Relaxed structures from a DFT study of an SnS-type monolayer of GeTe

They can include metastable forms, forms that only their symmetry keeps from distorting, and reference structures, such as a clean host or a free molecule. Many lattices were held, and may come from another functional.

A free-standing sheet (2 Ge and 2 Te atoms), relaxed in r2SCAN+rVV10 with the lattice free:
4
Lattice="4.4257 0 0 0 4.1765 0 0 0 17" pbc="T T F"
Te 0.03 0 7.028
Ge 2.585 2.088 7.284
Ge 0.373 0 9.716
Te 2.243 2.088 9.972

A free-standing sheet (2 Ge and 2 Te atoms), relaxed in r2SCAN+rVV10:
4
Lattice="4.4257 0 0 0 4.1765 0 0 0 17" pbc="T T F"
Te 0.201 0 6.999
Ge 2.414 2.088 7.32
Ge 0.201 0 9.68
Te 2.414 2.088 10.001

A free-standing sheet (2 Ge and 2 Te atoms), relaxed in r2SCAN+rVV10:
4
Lattice="4.4257 0 0 0 4.1765 0 0 0 17" pbc="T T F"
Te 0.03 0 7.046
Ge 2.584 2.087 7.309
Ge 0.373 0 9.733
Te 2.243 2.089 9.995

A free-standing sheet (2 Ge and 2 Te atoms), relaxed in r2SCAN+rVV10:
4
Lattice="4.4257 0 0 0 4.1765 0 0 0 17" pbc="T T F"
Te 0.212 0 6.998
Ge 2.281 2.088 7.314
Ge 0.334 0 9.686
Te 2.403 2.088 10.002

A free-standing sheet (2 Ge and 2 Te atoms), relaxed in r2SCAN+rVV10:
4
Lattice="4.4257 0 0 0 4.1765 0 0 0 17" pbc="T T F"
Te 1.323 0 6.708
Ge 2.705 2.088 7.978
Ge 4.336 0 9.022
Te 1.292 2.088 10.292

A free-standing sheet (2 Ge and 2 Te atoms), relaxed in r2SCAN+rVV10 with the lattice free:
4
Lattice="4.2263 0 0 0 4.2263 0 0 0 17" pbc="T T F"
Te 0.192 0 6.976
Ge 2.305 2.113 7.332
Ge 0.192 0 9.668
Te 2.305 2.113 10.024

A free-standing sheet (2 Ge and 2 Te atoms), relaxed in r2SCAN+rVV10 with the lattice free:
4
Lattice="4.2632 0.0243 0 0.0243 4.2632 0 0 0 17" pbc="T T F"
Te 0.127 4.173 7.001
Ge 2.428 2.236 7.31
Ge 0.285 0.092 9.69
Te 2.247 2.054 9.999

A free-standing sheet (2 Ge and 2 Te atoms), relaxed in r2SCAN+rVV10:
4
Lattice="4.4257 0 0 0 4.1765 0 0 0 17" pbc="T T F"
Te 0.201 4.051 7.014
Ge 2.414 2.213 7.306
Ge 0.201 0.125 9.694
Te 2.414 1.963 9.986

A free-standing sheet (2 Ge and 2 Te atoms), relaxed in r2SCAN+rVV10 while held at one point of the path of reversal:
4
Lattice="4.4257 0 0 0 4.1765 0 0 0 17" pbc="T T F"
Te 0.201 4.05 7.036
Ge 2.414 2.213 7.324
Ge 0.201 0.126 9.718
Te 2.414 1.964 10.005

A free-standing sheet (2 Ge and 2 Te atoms), relaxed in r2SCAN with the lattice free:
4
Lattice="4.5171 0 0 0 4.1787 0 0 0 17" pbc="T T F"
Te 0.009 0 7.047
Ge 2.66 2.089 7.269
Ge 0.402 0 9.731
Te 2.267 2.089 9.953

A free-standing sheet (2 Ge and 2 Te atoms), relaxed in r2SCAN:
4
Lattice="4.5171 0 0 0 4.1787 0 0 0 17" pbc="T T F"
Te 0.205 0 7.01
Ge 2.464 2.089 7.314
Ge 0.205 0 9.686
Te 2.464 2.089 9.99

A free-standing sheet (2 Ge and 2 Te atoms), relaxed in r2SCAN:
4
Lattice="4.5171 0 0 0 4.1787 0 0 0 17" pbc="T T F"
Te 0.009 0 7.067
Ge 2.66 2.089 7.29
Ge 0.402 0 9.752
Te 2.267 2.09 9.975

A free-standing sheet (2 Ge and 2 Te atoms), relaxed in r2SCAN:
4
Lattice="4.5171 0 0 0 4.1787 0 0 0 17" pbc="T T F"
Te 0.249 0 7.009
Ge 2.198 2.089 7.279
Ge 0.471 0 9.721
Te 2.42 2.089 9.991

A free-standing sheet (2 Ge and 2 Te atoms), relaxed in r2SCAN:
4
Lattice="4.5171 0 0 0 4.1787 0 0 0 17" pbc="T T F"
Te 1.361 0 6.717
Ge 2.748 2.089 7.985
Ge 4.438 0 9.015
Te 1.309 2.089 10.283

A free-standing sheet (2 Ge and 2 Te atoms), relaxed in r2SCAN with the lattice free:
4
Lattice="4.2465 0 0 0 4.2465 0 0 0 17" pbc="T T F"
Te 0.193 0 6.98
Ge 2.316 2.123 7.328
Ge 0.193 0 9.672
Te 2.316 2.123 10.02

A free-standing sheet (2 Ge and 2 Te atoms), relaxed in r2SCAN with the lattice free:
4
Lattice="4.2939 0.032 0 0.032 4.2939 0 0 0 17" pbc="T T F"
Te 0.126 4.195 7.011
Ge 2.459 2.265 7.3
Ge 0.296 0.102 9.7
Te 2.257 2.064 9.989

A free-standing sheet (2 Ge and 2 Te atoms), relaxed in r2SCAN:
4
Lattice="4.5171 0 0 0 4.1787 0 0 0 17" pbc="T T F"
Te 0.205 4.041 7.028
Ge 2.464 2.227 7.296
Ge 0.205 0.137 9.704
Te 2.464 1.952 9.972

A free-standing sheet (2 Ge and 2 Te atoms), relaxed in r2SCAN while held at one point of the path of reversal:
4
Lattice="4.5171 0 0 0 4.1787 0 0 0 17" pbc="T T F"
Te 0.205 4.041 7.05
Ge 2.465 2.228 7.316
Ge 0.204 0.137 9.726
Te 2.464 1.952 9.992

A free-standing sheet (2 Ge and 2 Te atoms), relaxed in PBEsol with the lattice free:
4
Lattice="4.236 0 0 0 4.1739 0 0 0 17" pbc="T T F"
Te 0.101 0 6.981
Ge 2.402 2.087 7.327
Ge 0.284 0 9.673
Te 2.219 2.087 10.019

A free-standing sheet (2 Ge and 2 Te atoms), relaxed in PBEsol:
4
Lattice="4.236 0 0 0 4.1739 0 0 0 17" pbc="T T F"
Te 0.101 0.001 7.002
Ge 2.402 2.084 7.348
Ge 0.283 0.001 9.694
Te 2.219 2.088 10.039

A free-standing sheet (2 Ge and 2 Te atoms), relaxed in PBEsol:
4
Lattice="4.236 0 0 0 4.1739 0 0 0 17" pbc="T T F"
Te 0.193 0 6.973
Ge 2.311 2.087 7.337
Ge 0.192 0 9.663
Te 2.31 2.087 10.027

A free-standing sheet (2 Ge and 2 Te atoms), relaxed in PBEsol:
4
Lattice="4.236 0 0 0 4.1739 0 0 0 17" pbc="T T F"
Te 1.232 0 6.699
Ge 2.618 2.087 7.935
Ge 4.121 0 9.065
Te 1.271 2.087 10.301

A free-standing sheet (2 Ge and 2 Te atoms), relaxed in PBEsol with the lattice free:
4
Lattice="4.1853 0 0 0 4.1853 0 0 0 17" pbc="T T F"
Te 0.19 0 6.965
Ge 2.283 2.093 7.342
Ge 0.19 0 9.658
Te 2.283 2.093 10.035

A free-standing sheet (2 Ge and 2 Te atoms), relaxed in PBEsol with the lattice free:
4
Lattice="4.1984 0.0085 0 0.0085 4.1984 0 0 0 17" pbc="T T F"
Te 0.146 4.145 6.976
Ge 2.348 2.157 7.332
Ge 0.244 0.054 9.668
Te 2.241 2.051 10.024

A free-standing sheet (2 Ge and 2 Te atoms), relaxed in PBEsol:
4
Lattice="4.236 0 0 0 4.1739 0 0 0 17" pbc="T T F"
Te 0.193 4.098 6.979
Ge 2.311 2.163 7.33
Ge 0.193 0.076 9.67
Te 2.311 2.011 10.021

A free-standing sheet (2 Ge and 2 Te atoms), relaxed in PBEsol while held at one point of the path of reversal:
4
Lattice="4.236 0 0 0 4.1739 0 0 0 17" pbc="T T F"
Te 0.192 4.099 7
Ge 2.309 2.161 7.351
Ge 0.194 0.075 9.691
Te 2.311 2.013 10.042

A free-standing sheet (2 Ge and 2 Te atoms), relaxed in LDA with the lattice free:
4
Lattice="4.1994 0 0 0 4.1425 0 0 0 17" pbc="T T F"
Te 0.102 0 6.99
Ge 2.379 2.071 7.33
Ge 0.279 0 9.67
Te 2.202 2.071 10.01

A free-standing sheet (2 Ge and 2 Te atoms), relaxed in LDA:
4
Lattice="4.1994 0 0 0 4.1425 0 0 0 17" pbc="T T F"
Te 0.102 0.001 7.011
Ge 2.38 2.068 7.351
Ge 0.279 0.001 9.691
Te 2.202 2.072 10.03

A free-standing sheet (2 Ge and 2 Te atoms), relaxed in LDA:
4
Lattice="4.1994 0 0 0 4.1425 0 0 0 17" pbc="T T F"
Te 0.191 0 6.982
Ge 2.291 2.071 7.34
Ge 0.19 0 9.66
Te 2.29 2.071 10.018

A free-standing sheet (2 Ge and 2 Te atoms), relaxed in LDA:
4
Lattice="4.1994 0 0 0 4.1425 0 0 0 17" pbc="T T F"
Te 1.217 0 6.712
Ge 2.604 2.071 7.933
Ge 4.077 0 9.067
Te 1.265 2.071 10.288

A free-standing sheet (2 Ge and 2 Te atoms), relaxed in LDA with the lattice free:
4
Lattice="4.153 0 0 0 4.153 0 0 0 17" pbc="T T F"
Te 0.189 0 6.975
Ge 2.265 2.076 7.344
Ge 0.189 0 9.656
Te 2.265 2.076 10.025

A free-standing sheet (2 Ge and 2 Te atoms), relaxed in LDA with the lattice free:
4
Lattice="4.1649 0.0075 0 0.0075 4.1649 0 0 0 17" pbc="T T F"
Te 0.145 4.114 6.985
Ge 2.327 2.138 7.334
Ge 0.241 0.052 9.666
Te 2.224 2.035 10.015

A free-standing sheet (2 Ge and 2 Te atoms), relaxed in LDA:
4
Lattice="4.1994 0 0 0 4.1425 0 0 0 17" pbc="T T F"
Te 0.191 4.068 6.988
Ge 2.291 2.145 7.333
Ge 0.191 0.074 9.667
Te 2.291 1.997 10.012

A free-standing sheet (2 Ge and 2 Te atoms), relaxed in LDA while held at one point of the path of reversal:
4
Lattice="4.1994 0 0 0 4.1425 0 0 0 17" pbc="T T F"
Te 0.191 4.069 7.009
Ge 2.289 2.144 7.354
Ge 0.192 0.073 9.688
Te 2.291 1.999 10.033

A free-standing sheet (8 Ge and 8 Te atoms), loosely relaxed in r2SCAN+rVV10:
16
Lattice="8.8514 0 0 0 8.3529 0 0 0 17" pbc="T T F"
Te 4.388 4.121 7.026
Te 8.815 4.118 7.028
Te 4.389 8.295 7.028
Te 8.814 8.298 7.026
Ge 2.523 2.031 7.28
Ge 6.944 2.034 7.282
Ge 2.519 6.21 7.282
Ge 6.949 6.207 7.28
Ge 0.31 4.119 9.716
Ge 4.732 4.122 9.714
Ge 0.306 8.299 9.714
Ge 4.735 8.295 9.716
Te 2.176 2.03 9.968
Te 6.601 2.033 9.97
Te 2.175 6.209 9.97
Te 6.602 6.207 9.968
